Computed values

Ru migration by the vacancy mechanism in TiB2 in P6/mmm (on Ti's site, paired with a vacancy of Ti) was studied in DFT (r2SCAN) (remark: not checked against measurements; activation energies built on it missed their lab check), where its migration barrier (within the (001) plane) equals 5.72 eV, its upper bound on the migration barrier (in all three dimensions) equals 8.98 eV and its top of the highest hop in which the guest moves (above the lowest guest-vacancy pair) equals 5.20 eV.
Within hybrid DFT (HSE06), Li migration by the interstitial mechanism in Si2N2O in Cmc21 (path: the lowest for long-range travel along one line, charge +1) (remark: not checked against measurements) is found to have a migration barrier of 0.10 eV, a migration volume (positive if pressure raises the barrier) of 5.1 Å³, a slope of the migration barrier with tensile biaxial strain in the (001) plane of -63 meV/% and a slope of the migration barrier with tensile strain under uniaxial stress along [100] of 13 meV/%.
Within optB86b-vdW on r2SCAN geometries, gold diffusion by exchange with a vacancy in cubic cobalt disilicide (CoSi₂) in Fm-3m, No. 225 (Si-site substitutional–vacancy pair, vacancy also on the Si site) (remark: not checked against measurements; activation energies built on it missed their lab check) is found to have a migration barrier (in all three dimensions) of 1.22 eV and a top of the highest hop in which the guest moves (above the lowest guest-vacancy pair) of 1.22 eV.
Migration of the tin interstitial in ferroelectric orthorhombic hafnium oxide (path: the lowest for long-range travel along one line, charge 0) was studied in DFT-PBEsol (remark: not checked against measurements), where its migration barrier equals 1.41 eV.
Within DFT-PBEsol, B migration by the interstitial mechanism in 4H-SiC in P63mc (path: the lowest for long-range travel within one plane, charge +1) (remark: not checked against measurements) is found to have a migration barrier of 1.25 eV, a migration volume (positive if pressure raises the barrier) of 8.8 Å³, a slope of the migration barrier with tensile biaxial strain in the (001) plane of -122 meV/%, a slope of the migration barrier with tensile strain under uniaxial stress along [100] (minimum over orientations) of -72 meV/% and a slope of the migration barrier with tensile strain under uniaxial stress along [100] (maximum over orientations) of -36 meV/%.
Within PBEsol on r2SCAN geometries, Co migration by the interstitial mechanism in TaC in Fm-3m (remark: not checked against measurements) is found to have a migration barrier (in all three dimensions) of 2.55 eV and a solution energy at the highest saddle (against bulk Co) of 7.04 eV.
Vacancy-mediated chlorine diffusion on the oxygen sublattice in magnesium oxide (MgO) (path: the lowest for long-range travel, charge +1) was studied in DD-r2SCAN (remark: not checked against measurements), where its migration barrier equals 4.97 eV.
Iron diffusion by exchange with a vacancy in cubic iridium (Ir) in Fm-3m, No. 225 (Ir-site substitutional–vacancy pair, vacancy also on the Ir site) was studied in DFT (r2SCAN) (remark: not checked against measurements), where its migration barrier (in all three dimensions) equals 2.41 eV, its top of the highest hop in which the guest moves (above the lowest guest-vacancy pair) equals 1.20 eV and its solute-vacancy binding energy (positive if they attract) equals -0.05 eV.
Within DFT-PBEsol, the Cu adatom on the terminating Al layer of the C2/m CuAl(11-1) slab (surface atoms shifted to the lowest-energy configuration found at the cut's own periodicity, cell setting with β = 125°) (remark: the same calculation in r2SCAN missed its lab check on pure metals' adatoms; another, rearranged cut of this plane is lower; this form of the face wouldn't be stable in equilibrium) is found to have a migration barrier (along [1-10]) of 1.02 eV, an activation energy of diffusion, formation plus migration (along [1-10], stoichiometric crystal at 300 °C) of 1.44 eV, a migration barrier (across [1-10]) of 1.14 eV and an activation energy of diffusion, formation plus migration (across [1-10], stoichiometric crystal at 300 °C) of 1.56 eV.
V_Ru–V_Si complex in cubic ruthenium monosilicide (RuSi) in Pm-3m, No. 221 was studied in DFT-PBEsol (remark: the same calculation in r2SCAN missed its lab check on diffusion in compounds), where its migration barrier equals 2.40 eV, its activation energy of diffusion, formation plus migration (stoichiometric crystal at 300 °C) equals 4.31 eV and its migration barrier counted from the lowest metastable state on its path equals 2.40 eV.
the hafnium monovacancy on the mixed aluminum–hafnium termination of CrB-type HfAl(001) (unreconstructed surface) was studied in DFT (r2SCAN) (remark: this method missed its lab check on pure metals' adatoms; its lowest form is Al vacancy plus Al on Hf's site; uses lower magnetic states in which it wasn't relaxed; this ideal face wouldn't be stable in equilibrium), where its migration barrier (along [100]) equals 1.72 eV, its activation energy of diffusion, formation plus migration (along [100], stoichiometric crystal at 300 °C) equals 2.47 eV and its saddle-point energy relative to the unreconstructed defect (along [100]) equals 1.33 eV.
diffusion of the Ni self-interstitial in bulk Pnma NiSi was studied in r2SCAN+rVV10 (remark: the same calculation in r2SCAN missed its lab check; a path might leave an antisite behind), where its migration barrier equals 2.08 eV.
Aluminum-on-calcium-site plus calcium monovacancy pair in cubic Al₂Ca in Fd-3m, No. 227 was studied in RPBE (remark: the same calculation in r2SCAN missed its lab check on diffusion in compounds), where its migration barrier equals 0.95 eV and its activation energy of diffusion, formation plus migration (stoichiometric crystal at 300 °C) equals 3.48 eV.
Within DFT (r2SCAN), V_{Ni} in orthorhombic Ni₅Al₃ in Cmmm, No. 65 (in the setting with a < b) (remark: this method missed its lab check on diffusion in compounds) is found to have a migration barrier (along c) of 1.94 eV and an activation energy of diffusion, formation plus migration (along c, stoichiometric crystal at 300 °C) of 3.01 eV.
W migration by the vacancy mechanism in W in Im-3m (path: a nearest-neighbour hop) was studied in DFT (r2SCAN) (remark: a loosely converged saddle), where its migration barrier equals 1.94 eV.
Al-Hf divacancy in Al3Hf in I4/mmm (D022 structure) was studied in DFT (r2SCAN) (remark: this method missed its lab check on diffusion in compounds; a lower path may exist), where its migration barrier (along c) equals 2.43 eV and its activation energy of diffusion, formation plus migration (along c, stoichiometric crystal at 300 °C) equals 6.37 eV.
Within RPBE, Mn migration by the vacancy mechanism in Ta in Im-3m (path: the lowest for long-range travel, on Ta's site, paired with a vacancy of Ta) is found to have a migration barrier of 1.35 eV.
Migration of the titanium interstitial in hexagonal tantalum nitride (TaN) in P-6m2, No. 187 was studied in RPBE on r2SCAN geometries (remark: not checked against measurements; a lower path may be missing), where its migration barrier (within the (001) plane) equals 2.47 eV, its upper bound on the migration barrier (in all three dimensions) equals 2.84 eV and its solution energy at the highest saddle (against bulk Ti) equals 12.70 eV.
Ni migration by the vacancy mechanism in W2C in P-31m (on W's site, paired with a vacancy of W) was studied in PBEsol on r2SCAN geometries (remark: not checked against measurements; activation energies built on it missed their lab check), where its migration barrier (within the (001) plane) equals 2.80 eV, its upper bound on the migration barrier (in all three dimensions) equals 2.82 eV and its top of the highest hop in which the guest moves (above the lowest guest-vacancy pair) equals 1.39 eV.
Within RPBE on r2SCAN geometries, ruthenium diffusion by exchange with a vacancy in hexagonal Ti₂AlN in P6₃/mmc, No. 194 (Al-site substitutional–vacancy pair, vacancy also on the Al site) (remark: not checked against measurements; activation energies built on it missed their lab check) is found to have a migration barrier (within the (001) plane) of 0.78 eV and a top of the highest hop in which the guest moves (above the lowest guest-vacancy pair) of 0.74 eV.
Migration of the gallium interstitial in zircon-type hafnium silicate (path: the lowest for long-range travel along one line, charge +1) was studied in DFT (r2SCAN) (remark: not checked against measurements), where its migration barrier equals 0.13 eV, its migration volume (positive if pressure raises the barrier) equals 1.5 Å³, its slope of the migration barrier with tensile biaxial strain in the (001) plane equals -49 meV/% and its slope of the migration barrier with tensile strain under uniaxial stress along [100] equals -23 meV/%.
Within RPBE, diffusion of the pair of substitutional S and a vacancy on Rh sites in bulk CsCl-type RhAl (remark: not checked against measurements) is found to have a migration barrier of 3.08 eV.
Si vacancy in W5Si3 in I4/mcm was studied in RPBE (remark: the same calculation in r2SCAN missed its lab check on diffusion in compounds), where its migration barrier (along c) equals 1.06 eV and its activation energy of diffusion, formation plus migration (along c, stoichiometric crystal at 300 °C) equals 1.62 eV.
Migration of the boron interstitial in B1 titanium carbide (path: the lowest for long-range travel) was studied in RPBE (remark: not checked against measurements), where its migration barrier equals 1.33 eV, its migration volume (positive if pressure raises the barrier) equals 3.7 Å³, its slope of the migration barrier with tensile biaxial strain in the (001) plane (minimum over orientations) equals -181 meV/%, its slope of the migration barrier with tensile biaxial strain in the (001) plane (maximum over orientations) equals -35 meV/%, its slope of the migration barrier with tensile strain under uniaxial stress along [100] (minimum over orientations) equals -73 meV/% and its slope of the migration barrier with tensile strain under uniaxial stress along [100] (maximum over orientations) equals 45 meV/%.
Interstitial Ti in TiSi2 in Fddd (with a the shortest axis and c the longest) was studied in DFT-PBEsol (remark: the same calculation in r2SCAN missed its lab check on diffusion in compounds), where its migration barrier (along a) equals 0.94 eV, its activation energy of diffusion, formation plus migration (along a, stoichiometric crystal at 300 °C) equals 5.03 eV, its migration barrier (along b) equals 1.04 eV, its activation energy of diffusion, formation plus migration (along b, stoichiometric crystal at 300 °C) equals 5.13 eV, its migration barrier (along c) equals 0.94 eV and its activation energy of diffusion, formation plus migration (along c, stoichiometric crystal at 300 °C) equals 5.03 eV.
diffusion of the Si vacancy along the coincidence interface of tetragonal MoSi2(110) with Ti-terminated TiN(111) (4:9 coincidence cell, rotation angle 0.1°, TiN strained by 0.9% and 0.6%) was studied in DFT-PBEsol (remark: the same calculation in r2SCAN missed its lab check; an idealized interface), where its migration barrier (along [-111]) equals 1.66 eV, its migration barrier (in the plane, perpendicular to [-111]) equals 1.66 eV, its migration barrier in the easiest direction minus the bulk's equals 1.08 eV and its migration barrier in the easiest direction minus the bulk's, plus the segregation energy equals -0.27 eV.
Within optB86b-vdW on r2SCAN geometries, Ti migration by the vacancy mechanism in Ti5Si3 in P63/mcm (self-diffusion) (remark: not checked against measurements; activation energies built on it missed their lab check) is found to have a migration barrier (along [001]) of 2.75 eV and a upper bound on the migration barrier (in all three dimensions) of 2.98 eV.
Within RPBE on r2SCAN geometries, cobalt diffusion by exchange with a vacancy in orthorhombic dimolybdenum carbide (Mo₂C) in Pbcn, No. 60 (replacing molybdenum, paired with a molybdenum vacancy, with a < c < b) (remark: not checked against measurements; a lower path may be missing; activation energies built on it missed their lab check) is found to have a migration barrier (along [001]) of 2.66 eV, a upper bound on the migration barrier (within the (010) plane) of 2.79 eV and a top of the highest hop in which the guest moves (above the lowest guest-vacancy pair) of 1.82 eV.
Alᵢ in tetragonal titanium trialuminide (Al₃Ti) in I4/mmm, No. 139 (Al3Ti-type structure) was studied in RPBE (remark: the same calculation in r2SCAN missed its lab check on diffusion in compounds), where its migration barrier (in the basal plane) equals 0.99 eV, its activation energy of diffusion, formation plus migration (in the basal plane, stoichiometric crystal at 300 °C) equals 3.12 eV, its migration barrier (along c) equals 1.45 eV and its activation energy of diffusion, formation plus migration (along c, stoichiometric crystal at 300 °C) equals 3.58 eV.
Within DFT (r2SCAN), migration of the argon interstitial in monoclinic ordered Hf₀.₅Zr₀.₅O₂ in Pc, No. 7 (an ordered alloy, path: the lowest for long-range travel along one line, charge 0) (remark: depends on the cell's size; not checked against measurements) is found to have a migration barrier of 1.56 eV.
Within DFT-PBEsol, migration of the vanadium interstitial in silicon (Si) (path: the lowest for long-range travel, charge +2) is found to have a migration barrier of 1.66 eV.
Within optB86b-vdW on r2SCAN geometries, Mg migration by the vacancy mechanism in NiAl in Pm-3m (on Ni's site, paired with a vacancy of Ni) (remark: not checked against measurements; an upper bound; activation energies built on it missed their lab check) is found to have a migration barrier (in all three dimensions) of 2.54 eV and a top of the highest hop in which the guest moves (above the lowest guest-vacancy pair) of 1.22 eV.